Relaxed structures from a DFT study of an O vacancy near the interface of Al2O3 on In0.5Ga0.5As(110)

They can include metastable forms and reference structures, such as a clean host or a free molecule. Learned potentials proposed many of the starting structures, and made any amorphous part.

A periodic cell (Al60As54Ga30H4In24O89, charge +2), relaxed in r2SCAN:
261
Lattice="11.849 0 0 0 12.4576 0 0.4713 -0.3127 30.4117" pbc="T T T"
As 1.614 4.078 0.208
As 1.604 8.179 0.207
As 7.333 8.269 0.168
As 1.602 12.35 0.326
As 7.748 4.203 0.428
Ga 3.061 6.114 0.521
Ga 8.9 6.463 0.606
Ga 8.98 2.011 0.653
Ga 8.886 10.029 0.76
As 7.688 12.299 0.825
Ga 2.696 2.027 0.903
Ga 2.708 10.231 0.861
H 8.542 12.333 2.073
In 0.173 4.099 2.39
In 0.235 8.186 2.439
In 6.064 4.131 2.482
In 6.042 8.169 2.459
In 0.108 12.351 2.493
As 4.423 2.063 2.638
As 4.396 6.142 2.613
As 10.39 6.183 2.556
As 10.41 2.025 2.656
As 4.375 10.205 2.655
As 10.407 10.221 2.665
In 5.817 12.339 2.706
As 1.654 4.077 4.602
As 7.613 4.062 4.617
Ga 8.994 6.133 4.623
As 1.692 8.18 4.632
As 7.595 8.198 4.597
As 1.678 12.36 4.628
Ga 3.027 2.003 4.696
Ga 8.965 1.973 4.675
Ga 3.081 6.108 4.677
Ga 3.023 10.259 4.719
Ga 8.955 10.265 4.675
As 7.567 12.356 4.689
In 6.026 4.037 6.708
In 11.921 4.037 6.684
As 4.416 6.111 6.748
As 10.317 6.118 6.721
In 6.016 8.18 6.692
In 11.918 8.184 6.675
As 10.326 10.279 6.728
In 11.935 12.347 6.703
As 4.399 1.98 6.763
As 10.32 1.963 6.755
As 4.416 10.27 6.761
In 6 12.355 6.781
Ga 8.974 1.939 8.843
Ga 3.018 1.952 8.821
As 1.644 4.024 8.792
As 7.601 4.018 8.813
Ga 3.028 6.085 8.786
Ga 8.97 6.088 8.802
As 1.661 8.173 8.761
As 7.606 8.175 8.784
Ga 3.035 10.238 8.808
Ga 8.968 10.25 8.789
As 1.668 12.328 8.796
As 7.603 12.333 8.847
As 4.413 6.079 10.827
In 11.928 8.158 10.844
As 10.319 10.246 10.847
As 4.378 1.944 10.897
As 10.321 1.927 10.937
In 6.005 3.986 10.894
In 11.926 3.997 10.901
As 10.324 6.081 10.886
In 6.012 8.145 10.863
As 4.424 10.235 10.855
In 5.982 12.336 10.91
In 11.94 12.31 10.889
Ga 8.87 10.24 12.85
Ga 3.083 6.046 12.886
Ga 8.923 6.032 12.935
As 1.714 8.138 12.886
Ga 3.114 10.195 12.941
As 1.737 12.27 12.941
Ga 3.073 1.912 13.009
Ga 8.936 1.901 13.022
As 1.706 3.986 12.963
As 7.549 3.98 13.019
As 7.575 8.123 12.96
As 7.523 12.321 13.018
In 11.81 8.126 14.824
As 10.253 10.206 14.828
In 11.892 12.215 14.927
As 10.452 1.897 15.025
As 10.317 6.007 14.968
As 4.364 6.065 14.983
As 4.461 10.199 15.028
As 4.43 1.931 15.13
In 12.002 4 15.076
In 6.011 8.095 15.075
In 6.01 3.993 15.172
In 6.082 -0.146 15.278
Ga 2.576 6.343 16.666
Ga 2.749 9.945 16.778
Ga 8.945 10.121 16.907
Ga 2.825 1.982 17.01
As 7.939 3.741 17.04
As 1.695 12.241 16.952
Ga 9.015 5.954 17.068
As 1.073 8.196 17.09
As 7.881 -0.13 17.21
As 7.57 7.994 17.211
As 1.505 4.179 17.316
Ga 9.688 1.752 17.409
O 3.576 6.703 18.25
H 3.514 9.529 18.19
O 10.363 10.037 18.266
H 7.192 3.835 18.353
O 10.854 2.894 18.479
O 3.431 1.512 18.875
O 9.987 5.584 18.858
O 10.488 0.567 18.961
O 5.009 4.164 19.1
Al 11.388 4.517 19.134
Al 11.018 11.411 19.161
Al 2.15 0.195 19.298
Al 3.853 5.42 19.401
Al 3.893 8.043 19.38
O 5.279 9.164 19.6
Al 7.078 8.536 19.653
Al 9.782 9.174 19.725
O 8.097 9.964 19.69
O 0.819 11.251 19.721
O 8.799 7.741 19.863
Al 11.211 1.893 19.974
Al 4.045 2.782 19.95
O 6.321 11.688 20.04
O 2.822 4.197 20.207
O 3.262 11.326 20.191
O 1.143 1.421 20.256
Al 9.016 6.108 20.253
O 2.309 8.418 20.278
O 5.963 2.387 20.392
Al 6.264 4.11 20.366
O 0.707 5.749 20.383
O 4.591 6.692 20.414
Al 4.935 10.713 20.397
O 7.367 5.477 20.513
Al 1.931 10.155 20.476
O 11.32 8.617 20.637
O 10.119 10.843 20.739
Al 6.363 0.777 20.779
O 10.988 3.662 20.754
Al 8.152 11.281 20.789
Al 0.818 7.457 20.857
O 8.101 0.621 21.087
O 6.764 8.042 21.422
Al 1.695 4.684 21.48
O 3.584 2.198 21.623
Al 5.938 6.438 21.564
O 10.701 1.233 21.658
Al 1.897 1.839 21.792
O 5.425 4.613 21.857
O 9.856 6.011 21.856
Al 11.224 10.025 21.942
O 5.31 0.482 22.102
O 1.231 10.035 22.092
Al 9.054 1.496 22.23
Al 10.249 4.289 22.237
O 5.028 10.289 22.16
O 7.787 10.593 22.429
O 1.195 3.264 22.51
O 8.79 3.231 22.596
Al 6.503 9.33 22.588
O 2.65 5.524 22.694
O 0.6 7.163 22.681
O 1.439 0.553 22.94
Al 11.497 0.486 23.048
Al 4.83 2.049 22.969
Al 10.656 7.237 22.983
O 5.218 6.684 23.142
O 10.391 8.965 23.114
Al 4.353 5.11 23.32
O 11.099 11.298 23.296
Al 4.797 11.706 23.307
Al 2.006 9.695 23.627
O 8.982 0.527 23.71
O 11.184 4.477 23.695
O 2.949 8.242 23.805
O 6.501 2.096 23.855
Al 1.994 6.689 23.908
O 4.285 3.481 24.012
Al 7.997 11.486 23.991
O 4.087 0.81 24.123
Al 7.666 3.427 24.105
O 3.149 10.985 24.136
O 6.173 8.813 24.217
O 11.211 1.642 24.339
Al 0.513 3.063 24.28
O 6.299 11.818 24.267
Al 4.571 7.707 24.406
Al 2.36 0.565 24.482
O 6.932 4.854 24.631
O 10.17 6.813 24.614
Al 10.722 10.087 24.557
O 0.683 9.523 24.759
O 3.64 6.083 24.893
O 2.078 2.251 24.959
O 8.934 10.387 24.997
Al 6.171 0.889 25.22
Al 9.558 1.403 25.233
Al 11.267 5.409 25.248
O 8.868 3.034 25.353
O 0.957 6.448 25.398
Al 3.704 2.83 25.544
O 12.133 3.915 25.82
Al 6.573 8.563 25.938
O 7.819 0.591 25.954
Al 3.251 11.009 25.992
O 2.014 -0.186 26.059
O 7.563 7.078 26.084
O 4.837 8.198 26.143
Al 9.315 7.09 26.162
O 5.05 1.834 26.298
Al 6.885 5.38 26.282
O 4.858 11.303 26.327
O 10.917 10.339 26.365
Al 0.655 9.581 26.537
Al 3.823 5.648 26.622
O 3.02 4.038 26.703
O 10.266 5.727 26.747
O 2.441 9.668 26.823
Al 9.043 10.157 26.816
O 10.167 1.583 26.879
O 7.178 9.869 26.953
O 5.408 5.49 27.081
Al 9.114 3.158 27.214
Al 1.337 3.739 27.223
Al 1.197 6.73 27.191
O 9.492 8.439 27.291
O 7.758 4.374 27.467
O 2.913 6.961 27.451
Al 3.749 8.563 27.535
O 12.135 8.178 27.587
Al 7.93 0.416 27.73
Al 5.744 10.734 27.709
Al 1.797 0.467 27.771
O 1.046 2.122 27.839
O 0.726 5.239 28.001
O 9.1 11.544 27.973
O 12.022 -0.24 28.084
Al 4.982 1.254 28.057
O 6.286 -0.083 28.233
O 3.421 0.586 28.247
Al 11.279 1.502 28.205
O 8.083 2.064 28.264
Al 10.773 5.064 28.366
O 4.732 9.57 28.527
Al 10.659 8.238 28.661
Al 6.962 3.383 28.8
O 5.446 2.625 28.973
Al 10.61 11.575 28.981
O 10.481 6.574 29.347
O 10.605 9.842 29.5
O 10.484 0.858 29.655
H 4.603 5.834 29.788

A periodic cell (Al60As54Ga30H4In24O89, charge +2), relaxed in r2SCAN:
261
Lattice="11.849 0 0 0 12.4576 0 0.4713 -0.3127 30.4117" pbc="T T T"
As 1.659 4.144 0.136
As 1.632 8.241 0.179
As 7.36 8.283 0.156
As 1.631 12.451 0.298
As 7.834 4.172 0.404
Ga 3.1 6.195 0.481
Ga 9.09 1.926 0.614
Ga 8.921 6.481 0.608
Ga 8.933 10.055 0.699
Ga 2.764 2.108 0.846
Ga 2.738 10.312 0.783
As 7.736 12.309 0.787
H 8.549 12.327 2.065
In 0.223 4.15 2.335
In 0.277 8.235 2.417
In 6.071 8.226 2.44
In 6.13 4.183 2.465
As 10.435 6.223 2.538
In 0.174 12.371 2.479
As 4.464 2.138 2.61
As 10.489 2.051 2.619
As 4.44 6.186 2.577
As 4.411 10.274 2.585
As 10.443 10.262 2.626
In 5.851 12.413 2.67
As 1.734 -0.047 4.611
As 7.609 -0.047 4.65
Ga 9.01 2.023 4.632
As 1.695 4.13 4.56
As 7.667 4.118 4.601
Ga 3.13 6.158 4.647
Ga 9.044 6.19 4.61
As 1.743 8.232 4.604
As 7.638 8.252 4.57
Ga 9.004 10.318 4.642
Ga 3.071 2.061 4.672
Ga 3.079 10.312 4.665
In 0.135 -0.049 6.68
As 4.446 2.042 6.741
As 10.369 2.026 6.714
In 0.121 4.1 6.653
In 6.074 4.098 6.691
As 4.461 6.172 6.724
As 10.368 6.184 6.708
In 0.124 8.248 6.656
In 6.068 8.237 6.67
As 4.469 10.329 6.706
As 10.373 10.34 6.701
In 6.05 -0.04 6.75
As 1.708 8.243 8.749
Ga 3.086 10.305 8.749
As 1.719 -0.06 8.771
As 7.654 -0.054 8.815
Ga 3.074 2.021 8.81
Ga 9.023 2.011 8.808
As 1.696 4.093 8.764
As 7.647 4.089 8.798
Ga 3.078 6.154 8.768
Ga 9.022 6.155 8.794
As 7.656 8.241 8.765
Ga 9.018 10.317 8.768
As 4.451 6.153 10.822
In 6.06 8.213 10.845
In 11.981 8.231 10.844
As 4.479 10.312 10.78
As 10.368 10.318 10.83
In 11.986 -0.072 10.862
In 6.038 -0.046 10.885
As 4.432 2.023 10.896
As 10.376 2.01 10.896
In 6.063 4.072 10.893
In 11.985 4.074 10.879
As 10.377 6.156 10.883
Ga 3.159 10.274 12.849
Ga 8.924 10.301 12.842
As 1.769 -0.113 12.917
Ga 3.12 6.122 12.89
As 1.756 8.222 12.894
As 7.617 8.195 12.948
As 7.605 -0.047 12.975
Ga 3.119 1.978 13.013
Ga 8.994 1.997 12.985
As 1.75 4.056 12.953
As 7.614 4.081 13.017
Ga 9.01 6.133 12.963
As 10.274 10.262 14.846
In 11.955 8.272 14.94
As 4.558 10.331 14.861
In 11.889 12.29 14.881
As 10.473 1.987 15.001
As 4.399 6.131 14.99
As 10.424 6.139 15.011
In 6.024 8.175 15.049
As 4.452 1.992 15.149
In 12.042 4.072 15.066
In 6.167 -0.051 15.223
In 6.042 4.049 15.153
Ga 2.634 6.434 16.701
Ga 3.014 10.287 16.742
As 1.633 -0.096 16.927
Ga 8.939 10.129 16.92
Ga 2.808 2.034 17.032
As 7.957 3.765 17.023
Ga 9.045 5.966 17.058
As 1.381 8.466 17.136
As 7.89 -0.105 17.22
As 7.572 7.996 17.188
As 1.517 4.261 17.324
Ga 9.697 1.741 17.393
H 3.995 10.387 17.972
H 7.186 3.918 18.318
O 3.592 6.65 18.339
O 10.338 9.988 18.283
O 10.885 2.846 18.48
O 3.401 1.458 18.896
O 9.985 5.549 18.878
O 10.456 0.519 18.994
O 4.995 4.072 19.149
Al 11.377 4.474 19.154
Al 10.975 11.36 19.197
Al 2.111 0.141 19.301
Al 3.812 5.297 19.42
Al 3.867 7.86 19.593
Al 7.042 8.449 19.635
O 5.174 9.038 19.584
Al 9.748 9.107 19.732
O 8.05 9.886 19.668
O 0.783 11.195 19.729
O 8.766 7.671 19.881
Al 11.181 1.842 19.993
Al 4.024 2.69 19.996
O 6.267 11.597 20.021
O 2.782 4.098 20.238
O 3.196 11.275 20.238
O 1.106 1.361 20.278
Al 9 6.038 20.276
O 2.288 8.368 20.348
Al 4.864 10.631 20.336
O 5.933 2.297 20.427
Al 6.251 4.016 20.417
O 0.694 5.689 20.413
O 7.35 5.394 20.537
O 4.531 6.513 20.535
Al 1.872 10.111 20.544
O 11.29 8.554 20.661
Al 6.304 0.675 20.788
O 10.931 3.608 20.767
O 10.07 10.76 20.754
Al 8.102 11.196 20.772
Al 0.778 7.392 20.911
O 8.044 0.525 21.098
O 6.706 7.952 21.401
Al 1.672 4.616 21.516
Al 5.939 6.329 21.625
O 10.656 1.178 21.683
O 3.538 2.14 21.671
Al 1.85 1.781 21.814
O 5.46 4.509 21.938
O 9.818 5.939 21.897
Al 11.169 9.95 21.986
O 5.218 0.391 22.083
O 4.984 10.19 22.104
Al 8.997 1.413 22.235
O 1.178 9.97 22.161
Al 10.192 4.204 22.267
O 7.754 10.488 22.395
O 1.136 3.202 22.532
O 8.711 3.152 22.581
Al 6.452 9.253 22.562
O 2.629 5.449 22.73
O 0.558 7.07 22.717
O 1.399 0.492 22.968
Al 4.793 1.962 23.003
Al 10.621 7.141 23.048
Al 11.45 0.414 23.069
O 5.187 6.616 23.182
O 10.406 8.872 23.185
O 11.01 11.235 23.304
Al 4.75 11.595 23.263
Al 4.335 5.037 23.371
O 8.926 0.446 23.718
O 11.116 4.381 23.744
Al 1.95 9.663 23.73
O 2.877 8.182 23.84
O 6.426 1.961 23.869
Al 1.956 6.618 23.936
O 4.251 3.41 24.046
Al 7.956 11.384 23.955
Al 7.531 3.326 24.066
O 3.201 10.886 24.149
O 4.075 0.727 24.168
O 6.13 8.753 24.198
O 6.258 11.695 24.208
Al 0.463 2.993 24.317
O 11.164 1.562 24.372
Al 4.516 7.665 24.421
Al 2.332 0.558 24.495
O 6.832 4.76 24.644
Al 10.7 10.028 24.612
O 10.123 6.707 24.675
O 3.599 6.03 24.928
O 0.678 9.679 24.921
O 2.051 2.232 24.966
O 8.847 10.271 24.971
Al 9.493 1.317 25.23
Al 6.008 0.683 25.279
O 8.758 2.943 25.287
Al 11.226 5.321 25.298
O 0.894 6.397 25.408
Al 3.68 2.791 25.588
O 12.099 3.839 25.873
Al 6.551 8.525 25.917
O 2.03 -0.202 26.044
O 7.731 0.511 25.981
Al 3.31 11.032 25.992
O 7.511 7.014 26.077
O 4.813 8.195 26.142
Al 9.261 6.992 26.213
O 5.019 1.816 26.343
Al 6.8 5.337 26.275
O 4.919 11.471 26.327
O 10.759 10.317 26.385
Al 3.762 5.62 26.664
O 2.993 3.99 26.751
O 10.157 5.555 26.795
O 2.506 9.716 26.84
Al 0.641 9.952 26.786
Al 8.979 10.103 26.806
O 10.101 1.628 26.881
O 7.131 9.831 26.954
Al 8.895 3.075 27.072
O 5.352 5.467 27.117
Al 1.16 6.821 27.162
Al 1.324 3.684 27.277
O 9.439 8.358 27.308
O 2.881 6.973 27.448
O 7.687 4.328 27.466
Al 3.723 8.573 27.534
O 12.138 8.284 27.602
Al 5.74 10.741 27.714
Al 1.719 0.354 27.809
Al 7.889 0.363 27.752
O 0.923 2.004 27.834
O 0.728 5.275 27.958
O 0.485 11.477 27.967
O 9.084 11.521 27.962
Al 4.936 1.229 28.091
O 3.358 0.591 28.238
O 6.261 -0.106 28.316
O 8.028 2.028 28.269
Al 11.053 2.075 28.306
Al 10.836 5.053 28.406
O 4.716 9.594 28.511
Al 10.658 8.24 28.639
Al 10.721 11.537 28.783
Al 6.924 3.349 28.858
O 5.411 2.584 29.044
O 10.508 6.56 29.339
O 10.676 0.798 29.481
O 10.567 9.838 29.476
H 4.655 5.905 29.76

A periodic cell (Al60As54Ga30H4In24O89), relaxed in r2SCAN:
261
Lattice="11.849 0 0 0 12.4576 0 0.4713 -0.3127 30.4117" pbc="T T T"
As 1.687 4.128 0.108
As 1.62 8.24 0.173
As 7.359 8.292 0.162
As 1.615 12.445 0.312
As 7.833 4.198 0.429
Ga 3.098 6.204 0.468
Ga 9.089 1.933 0.579
Ga 8.924 6.498 0.609
Ga 8.936 10.054 0.708
Ga 2.717 10.309 0.806
As 7.746 12.308 0.819
Ga 2.774 2.098 0.86
H 8.585 12.332 2.074
In 0.232 4.142 2.306
In 0.273 8.227 2.423
In 6.116 4.191 2.487
As 10.438 6.208 2.529
In 6.063 8.229 2.452
In 0.175 12.374 2.502
As 10.489 2.049 2.59
As 4.468 2.13 2.62
As 4.434 6.187 2.565
As 4.404 10.27 2.588
As 10.45 10.255 2.624
In 5.846 12.406 2.693
As 1.693 4.131 4.545
As 1.736 -0.046 4.626
Ga 9.012 2.032 4.614
As 7.669 4.116 4.602
Ga 3.123 6.168 4.641
Ga 9.044 6.193 4.608
As 1.741 8.232 4.605
As 7.64 8.248 4.568
Ga 9 10.321 4.64
As 7.615 -0.047 4.656
Ga 3.067 2.07 4.681
Ga 3.074 10.319 4.674
In 0.118 4.105 6.643
In 0.125 -0.042 6.688
As 4.446 2.041 6.743
As 10.368 2.025 6.692
In 6.068 4.105 6.693
As 4.458 6.168 6.712
As 10.371 6.179 6.7
In 6.06 8.241 6.67
In 0.115 8.255 6.657
As 4.469 10.327 6.708
As 10.371 10.339 6.695
In 6.048 -0.036 6.759
As 1.703 8.259 8.746
As 1.714 -0.048 8.774
As 7.649 -0.041 8.825
Ga 3.065 2.041 8.807
Ga 9.018 2.03 8.779
As 1.693 4.107 8.756
As 7.652 4.099 8.788
Ga 3.066 6.18 8.754
Ga 9.016 6.178 8.783
As 7.657 8.253 8.758
Ga 3.079 10.329 8.75
Ga 9.01 10.339 8.761
As 4.451 6.17 10.798
In 6.051 8.238 10.831
In 11.969 8.263 10.84
As 4.475 10.326 10.783
As 10.353 10.336 10.831
In 6.032 -0.029 10.897
In 11.969 -0.048 10.857
As 4.428 2.03 10.889
As 10.362 2.029 10.866
In 6.043 4.094 10.865
In 11.974 4.093 10.867
As 10.375 6.173 10.87
Ga 8.906 10.358 12.839
As 1.753 -0.086 12.92
Ga 8.971 2.032 12.93
As 1.761 4.097 12.934
Ga 3.104 6.18 12.853
Ga 8.986 6.171 12.933
As 7.607 8.232 12.942
As 1.751 8.263 12.892
Ga 3.157 10.326 12.851
As 7.576 -0.01 13.009
Ga 3.104 2.006 12.997
As 7.595 4.111 12.986
In 11.849 -0.115 14.861
As 10.458 2.054 14.919
In 11.932 8.321 14.919
As 10.256 10.293 14.852
As 4.558 10.388 14.88
In 12.042 4.11 15.021
As 4.362 6.172 14.972
As 10.419 6.172 14.973
In 5.997 8.219 15.032
As 4.444 1.993 15.139
In 5.977 4.091 15.085
In 6.227 -0.012 15.313
Ga 2.604 6.464 16.692
Ga 2.993 10.278 16.737
As 1.605 -0.103 16.924
As 7.896 3.881 16.941
Ga 8.931 10.285 16.93
Ga 2.799 2.015 17.002
Ga 9.009 6.061 16.986
As 1.339 8.467 17.143
Ga 9.515 1.849 17.192
As 7.561 8.09 17.172
As 1.498 4.25 17.315
As 7.819 0.007 17.447
H 3.929 10.344 18.009
H 7.173 3.966 18.267
O 3.6 6.656 18.323
O 10.34 9.974 18.292
O 10.762 2.776 18.395
O 9.971 5.529 18.83
O 3.425 1.435 18.887
Al 11.31 4.384 19.005
O 10.456 0.438 19.082
O 5.028 4.061 19.131
Al 11.005 11.319 19.216
Al 2.124 0.123 19.277
Al 3.835 5.287 19.377
Al 3.873 7.853 19.589
Al 7.046 8.436 19.633
O 5.177 9.031 19.631
Al 9.75 9.088 19.727
O 8.059 9.86 19.696
O 0.817 11.166 19.742
Al 11.164 1.798 19.918
O 8.77 7.648 19.865
Al 4.062 2.676 19.96
O 6.288 11.552 20.098
O 1.117 1.359 20.235
O 2.82 4.083 20.205
Al 9.018 6.017 20.241
O 3.225 11.274 20.284
O 5.967 2.284 20.422
Al 6.273 4.005 20.407
O 0.756 5.73 20.422
O 2.315 8.372 20.374
Al 4.878 10.609 20.407
O 7.368 5.381 20.537
O 4.557 6.493 20.511
Al 1.905 10.111 20.572
O 10.975 3.59 20.676
O 11.288 8.533 20.684
Al 6.332 0.661 20.794
O 10.076 10.719 20.783
Al 8.117 11.18 20.776
Al 0.799 7.401 20.925
O 8.056 0.491 21.175
O 6.73 7.936 21.42
Al 1.704 4.635 21.455
O 3.587 2.143 21.648
Al 5.952 6.317 21.619
O 10.693 1.187 21.687
Al 1.897 1.791 21.742
O 5.477 4.496 21.935
O 9.849 5.924 21.86
Al 11.169 9.916 21.997
O 5.255 0.385 22.109
Al 9.044 1.393 22.249
Al 10.255 4.192 22.186
O 1.179 9.962 22.179
O 5.018 10.177 22.183
O 7.766 10.483 22.422
O 8.751 3.147 22.496
O 1.187 3.21 22.466
Al 6.488 9.22 22.601
O 2.624 5.451 22.717
O 0.557 7.093 22.735
O 1.506 0.466 22.884
Al 11.575 0.377 22.97
Al 4.814 1.977 22.99
Al 10.618 7.129 23.045
O 5.17 6.612 23.168
O 10.399 8.866 23.22
O 11.027 11.246 23.302
Al 4.813 11.601 23.316
Al 4.321 5.037 23.35
O 11.155 4.367 23.686
O 8.976 0.498 23.816
Al 1.952 9.675 23.75
O 6.428 1.997 23.863
Al 1.938 6.619 23.931
O 2.871 8.189 23.853
Al 7.991 11.416 23.934
Al 7.569 3.338 23.958
O 4.258 3.422 24.05
O 4.139 0.728 24.191
Al 0.584 3.056 24.236
O 6.161 8.705 24.235
O 3.195 10.918 24.166
O 11.38 1.565 24.269
O 6.324 11.766 24.298
Al 4.505 7.649 24.422
Al 2.379 0.541 24.457
O 6.882 4.754 24.587
O 10.077 6.652 24.65
Al 10.696 10.047 24.625
O 2.094 2.228 24.892
O 3.569 6.024 24.912
O 0.671 9.698 24.933
O 8.844 10.329 24.986
Al 9.844 1.49 25.086
O 8.81 2.911 25.139
Al 5.922 0.782 25.301
Al 11.188 5.277 25.288
O 0.857 6.385 25.389
Al 3.64 2.834 25.592
O 12.113 3.817 25.821
O 1.986 -0.183 26.008
Al 6.529 8.432 25.964
Al 3.26 11.044 26.027
O 7.486 6.916 26.136
O 4.779 8.164 26.147
Al 9.242 6.935 26.211
O 7.443 0.889 26.301
Al 6.78 5.21 26.253
O 4.882 1.825 26.389
O 10.733 10.288 26.401
O 4.876 11.432 26.358
O 2.926 4 26.749
Al 3.72 5.613 26.652
O 10.015 1.589 26.82
Al 8.348 2.479 26.834
O 10.15 5.535 26.8
Al 0.609 9.929 26.805
Al 8.949 10.065 26.804
O 2.471 9.709 26.852
O 7.096 9.78 26.959
O 5.319 5.435 27.051
Al 1.108 6.798 27.146
Al 1.258 3.675 27.301
O 7.493 3.957 27.339
O 9.409 8.326 27.28
O 2.831 6.953 27.429
Al 3.668 8.537 27.534
O 12.104 8.266 27.596
Al 5.675 10.652 27.729
Al 1.632 0.36 27.773
O 0.833 1.982 27.778
O 0.695 5.272 27.949
Al 7.743 0.242 27.98
O 0.447 11.46 27.95
O 9.012 11.478 27.951
Al 4.843 1.158 28.12
O 3.269 0.521 28.23
Al 10.936 2.144 28.275
Al 10.805 4.99 28.415
O 6.124 -0.237 28.451
O 8.086 1.859 28.539
O 4.678 9.502 28.532
Al 10.619 8.214 28.631
Al 10.678 11.536 28.762
Al 6.934 3.217 28.954
O 5.408 2.457 29.096
O 10.479 6.536 29.326
O 10.639 0.796 29.426
O 10.534 9.828 29.445
H 4.649 5.921 29.738
